First-principles data

| Formula | Space group | System | Theory | Remark | Substitution energy E_sub [eV] |
|---|---|---|---|---|---|
| Ni4AuAl3 intermetallic | P4/mmm, #123 | Pb at the Al position (Pb_Al) (site 1 of 3), 1 in 12 | r2SCAN | - | 3.3 |
| purple plague (Al2Au) | Fm-3m, #225 | Pt at the Al position (Pt_Al), 1 in 16 | PBEsol | - | 0.8 |
| L12 Rh3Ti | - | Mo at the Ti position (Mo_Ti), 1 in 8 | optPBE-vdW | - | 1.3 |
| ZnCd5S5Te | P3m1, #156 | Tl at the Cd position (Tl_Cd) (site 3 of 5), 1 in 20 | r2SCAN+D3(BJ) | - | 1.7 |
| NiHfP2 | P4/nmm | Co substituting for Ni, 1 in 8 | r2SCAN | - | 0.2 |
| La2Au3GaAl4 intermetallic | C222, #21 | Y at the La position (Y_La), 1 in 6 | HSE06 | doubtful: it includes the strain energy of another functional's geometry | 0.4 |
| ZrAg5 intermetallic | P4/mmm, #123 | Cu at the Ag position (Cu_Ag) (site 3 of 3), 1 in 20 | PBEsol | - | 0.2 |
| Au5Ag5Sn2 intermetallic | C2/m, #12 | Cd at the Au position (Cd_Au) (next to 7 Ag, 3 Au and 2 Sn), 1 in 15 | BEEF-vdW | doubtful: it includes the strain energy of another functional's geometry | 0.0 |
| α-V2Cu3O8 | P-1, #2 | Fe at the vanadium position (Fe_V), 1 in 4 | r2SCAN | doubtful: two programs disagree under PBEsol | 5.9 |
| BeB2C2 | Pmmn, #59 | Hg at the B position (Hg_B) (site 3 of 3), 1 in 16 | HSE06 | doubtful: it includes the strain energy of another functional's geometry | 9.0 |
| Ga2B2P3Sb | P1, #1 | Te at the P position (Te_P) (site 2 of 6), 1 in 12 | r2SCAN+D3(BJ)-ATM | doubtful: it includes the strain energy of another functional's geometry | 2.0 |
| Al3P2As | Cmc21, #36 | Cd at the Al position (Cd_Al) (site 2 of 3), 1 in 36 | PBEsol | doubtful | 1.7 |
| BaSi2-type SrGe2 | - | Ca at the Sr position (Ca_Sr) (9-fold site), 1 in 8 | HSE06 | doubtful: it includes the strain energy of another functional's geometry | 0.2 |
| sodium indium rhodium oxide (Na2InRhO4) | P2/m, #10 | Mg at the Na position (Mg_Na) (site 1 of 2), 1 in 8 | HSE06 | doubtful: it includes the strain energy of another functional's geometry | -0.5 |
| V2GaC | P63/mmc | Ru substituting for V, 1 in 16 | HSE06 | doubtful: it includes the strain energy of another functional's geometry | 1.2 |
| ZrNbV4 intermetallic | F-43m, #216 | Mo at the vanadium position (Mo_V), 1 in 16 | r2SCAN | - | -0.6 |
| Pb5S2Te3 | C2/m | As substituting for Te (site 1 of 2), 1 in 9 | rev-vdW-DF2 | - | 1.4 |
| strontium tin sulfide (SrSnS3) | R-3, #148 | vanadium at the Sn position, 1 in 6 | HSE06 | - | -1.5 |
| wurtzite-stannite CdCu2GeS4 | - | Bi at the Ge position (Bi_Ge), 1 in 4 | WC | doubtful: it includes the strain energy of another functional's geometry | 1.5 |
| Mn2CoAl3 intermetallic | P4/mmm, #123 | Cd at the Al position (Cd_Al) (12-fold site), 1 in 12 | r2SCAN | doubtful | 1.3 |
| ScTiCu4GaAl | P4/mmm | Sn substituting for Al, 1 in 4 | r2SCAN | - | 0.8 |
| ordered Mg0.25Zn0.75S | I-42m, #121 | Se at the S position (Se_S), 1 in 16 | r2SCAN | doubtful | 0.4 |
| YScAgCu intermetallic | P4mm, #99 | Cd at the Cu position (Cd_Cu), 1 in 8 | HSE06 | - | 0.0 |
| barium iridium oxide (Ba2Ir3O9) | I23, #197 | Ru at the Ir position (Ru_Ir), 1 in 6 | r2SCAN | doubtful | -0.7 |